Computed values

| Formula | System | Theory | Remark | Result |
|---|---|---|---|---|
| reaction Ni(EtCp)2* → Ni(cyclo[C(CHCH3)CHCHCHCH])(EtCp)* + H* on Ni/Si-terminated NiSi(111) precovered with 2.6 H per nm² | 1.54 nm² cell | rev-vdW-DF2 | this method missed its lab check on clean surfaces' barriers | forward activation barrier from the adsorbed reactant 0.95 eV; E$_{TS}$(covered) − E$_{TS}$(clean), both relative to the gas phase 0.36 eV |
| the reaction NiCp(NO)* → Ni(Cp)* + NO* on Al/Ni-terminated NiAl(110) precovered with 6.4 CH3 per nm² | 0.94 nm² cell | optB88-vdW//rev-vdW-DF2 | the same calculation in rev-vdW-DF2 missed its lab check on clean surfaces' barriers; the saddle has no imaginary mode on a rigid slab | forward activation barrier from the adsorbed reactant 0.79 eV; transition-state energy relative to the gas-phase reactant -1.11 eV; E$_{TS}$(covered) − E$_{TS}$(clean), both relative to the gas phase 0.51 eV |
| SiH$_{2}$I$_{2}$(ads) → SiH$_{2}$I(ads) + I(ads) on tetragonal MoSi$_{2}$(112) (Si termination, I precoverage 5.6 nm⁻²) | 1.24 nm² cell | RPBE//rev-vdW-DF2 | the surface itself rearranges; the barrier may be far too high, as the path may not begin at the reactant's lowest pose; the layer rearranges into a higher form than its reference, and a lower one may exist; the search may have missed a lower arrangement of the layer; the reactant is unbound in this method, so this means little | forward activation barrier from the adsorbed reactant 2.44 eV |
| the reaction MoO2(CH3)I* → MoO2I* + CH3* on Mo(111) | - | r²SCAN+rVV10//rev-vdW-DF2 | the same calculation in rev-vdW-DF2 missed its lab check | forward activation barrier from the adsorbed reactant 0.04 eV |
| elementary step *Mo(N(CH$_{3}$)$_{2}$)3 → *Mo(N(CH$_{3}$)$_{2}$)2 + *N(CH$_{3}$)$_{2}$ over the Si-terminated Mo$_{5}$Si$_{3}$ (110) facet | - | RPBE//rev-vdW-DF2 | the top lies below the separated reactants or products | forward activation barrier from the adsorbed reactant -0.27 eV |
| the reaction Rh(C2H4)2(acac)* → Rh(CH3C(O)CHC(CH2)O)(C2H4)2* + H* on Rh(111) precovered with 1.3 acac per nm² | 1.57 nm² cell, acac: acetylacetonate | RPBE//rev-vdW-DF2 | the reactant is unbound in this method, so this means little | forward activation barrier from the adsorbed reactant 0.63 eV |
| the reaction CH3CH2I* → CH2CH2I* + H* on Ru(0001) precovered with 1.9 chd per nm² | 1.59 nm² cell, chd: 1,3-cyclohexadiene | rev-vdW-DF2 | this method missed its lab check on clean surfaces' barriers; only an estimate, as no saddle converged; a reactant or product has no intact minimum; further bonds break past the saddle | forward activation barrier from the adsorbed reactant 0.98 eV |
| the reaction SiHCl3* → SiHCl2* + Cl* on Si-terminated C54-TiSi2(111) precovered with 3.9 (Cp) per nm² | 1.82 nm² cell | optB88-vdW//rev-vdW-DF2 | the same calculation in rev-vdW-DF2 missed its lab check on clean surfaces' barriers; the layer has a lower arrangement that the search missed | forward activation barrier from the adsorbed reactant 1.99 eV; transition-state energy relative to the gas-phase reactant 1.45 eV |
| reaction Al(iPr-amd)I* → Al(iPr-amd)* + I* on Al/Cu-terminated η2-CuAl(001) (axes b < c < a) | iPr-amd: N,N'-diisopropylacetamidinate | optB88-vdW//rev-vdW-DF2 | the same calculation in rev-vdW-DF2 missed its lab check; the top lies below the separated reactants or products | forward activation barrier from the adsorbed reactant 0.46 eV |
| elementary step SiHCl$_{3}$* → SiHCl$_{2}$* + Cl* on the Si termination of Mo$_{3}$Si(110) at 7.4 nm⁻² Br precoverage | 1.35 nm² cell | r²SCAN+rVV10//rev-vdW-DF2 | the same calculation in rev-vdW-DF2 missed its lab check on clean surfaces' barriers; the barrier may be too high, as the path starts above the reactants' lowest state; the layer rearranges into a higher form than its reference, and a lower one may exist; a lower path may have been missed | forward activation barrier from the adsorbed reactant 2.45 eV; transition-state energy relative to the gas-phase reactant 2.10 eV |
| dissociation of adsorbed Ir(acac)(CO)$_{2}$ into Ir(acac)(CO)* and CO* on iridium(211) bearing a CH$_{3}$ precoverage of 6.6 nm⁻² | 1.82 nm² cell, acac: acetylacetonate | rev-vdW-DF2 | this method missed its lab check on clean surfaces' barriers | forward activation barrier from the adsorbed reactant 0.08 eV; transition-state energy relative to the gas-phase reactant -1.39 eV; E$_{TS}$(covered) − E$_{TS}$(clean), both relative to the gas phase 2.94 eV |
| c-[CCHCHCHCHCH]* → CHCHCHCHCCH* on Cu(111) | - | rev-vdW-DF2 | this method missed its lab check | forward activation barrier from the adsorbed reactant 2.49 eV |
| surface reaction Co(CH$_{2}$CHCH$_{2}$)(CO)$_{3}$(a) → Co(CH$_{2}$CHCH)(CO)$_{3}$(a) + H(a) on the Si termination of CoSi$_{2}$(111) in the presence of 16.1 preadsorbed Si atoms per nm² | 1.49 nm² cell | rev-vdW-DF2 | this method missed its lab check on clean surfaces' barriers; the barrier may be too low, as DFT didn't follow the whole path | forward activation barrier from the adsorbed reactant 0.58 eV; transition-state energy relative to the gas-phase reactant -0.38 eV |
| the reaction CH2CH* → CH2C* + H* on Hf/N-terminated HfN(100) | - | RPBE//rev-vdW-DF2 | - | forward activation barrier from the adsorbed reactant 1.44 eV |
| the reaction Ru(acac)2(CO)2* → Ru(acac)2(CO)* + CO* on Al-terminated RuAl(100) precovered with 14.9 Al per nm² | 1.61 nm² cell, acac: acetylacetonate | rev-vdW-DF2 | this method missed its lab check on clean surfaces' barriers; the program warned about an electronic state; an adsorbed state may be short-lived; the layer is metastable | forward activation barrier from the adsorbed reactant 0.94 eV |
| reaction Ti(NH3)CpCl* → Ti(NH2)CpCl* + H* on N/Ti-terminated TiN(100) | - | optB88-vdW//rev-vdW-DF2 | the same calculation in rev-vdW-DF2 missed its lab check | forward activation barrier from the adsorbed reactant 0.45 eV |
| reaction Al(CH$_{3}$O)I* → AlI* + CH$_{3}$O* on Al-terminated D0₂₃-ZrAl$_{3}$(110) | - | r²SCAN+rVV10//rev-vdW-DF2 | the same calculation in rev-vdW-DF2 missed its lab check | forward activation barrier from the adsorbed reactant 0.72 eV |
| the reaction cyclo[CH(SiI2)CHCHCHCH]* → (Cp)* + SiI2* on Si-terminated HfSi(210) (axes b < c < a) | - | optB88-vdW//rev-vdW-DF2 | the same calculation in rev-vdW-DF2 missed its lab check | forward activation barrier from the adsorbed reactant 0.42 eV |
| Si$_{3}$H$_{8}$* → SiH$_{3}$SiH$_{2}$SiH$_{2}$* + H* on Co/Si-terminated CoSi(100) with 1.9 (EtCp) per nm² already adsorbed | 1.56 nm² cell | RPBE//rev-vdW-DF2 | it may split as it lands; the barrier may be too low, as DFT didn't follow the whole path | forward activation barrier from the adsorbed reactant 0.11 eV |
| the reaction Si2H6* → SiH3SiH2* + H* on Ni-terminated δ-Ni2Si(100) (axes b < a < c) precovered with 13.4 Si per nm² | 1.05 nm² cell | optB88-vdW//rev-vdW-DF2 | the same calculation in rev-vdW-DF2 missed its lab check on clean surfaces' barriers; the surface itself rearranges | forward activation barrier from the adsorbed reactant 0.63 eV; E$_{a}$ of the reverse step, with the products adsorbed apart as the reference 1.90 eV; transition-state energy relative to the gas-phase reactant 0.10 eV |
| the reaction H2* → 2 H* on Ru/Si-terminated CsCl-type RuSi(110) precovered with 8.2 Cl per nm² | 0.97 nm² cell | rev-vdW-DF2 | this method missed its lab check on clean surfaces' barriers; the layer rearranges into a higher form than its reference, and a lower one may exist; the layer has a lower arrangement that the search missed; the surface itself rearranges; the search may have missed a lower arrangement of the layer | forward activation barrier from the adsorbed reactant 0.79 eV |
| CHCCHCHC* dissociation into CCHCHC* and CH* on Pt(111) | - | RPBE//rev-vdW-DF2 | the saddle has no imaginary mode on a rigid slab | forward activation barrier from the adsorbed reactant 1.38 eV |
| Ta(CH$_{3}$O)$_{4}$(NH)* → Ta(CH$_{3}$O)$_{3}$(NH)* + CH$_{3}$O* on the N-terminated ε-TaN(10$\bar{1}$1) surface | - | rev-vdW-DF2 | this method missed its lab check; the barrier may be too low, as DFT didn't follow the whole path | forward activation barrier from the adsorbed reactant 0.13 eV |
| CH$_{3}$CCHCCH$_{2}$* → CH$_{3}$CCHCCH* + H* on the Al-terminated Ni$_{2}$Al$_{3}$(10$\bar{1}$1) surface | - | RPBE//rev-vdW-DF2 | - | forward activation barrier from the adsorbed reactant 1.24 eV |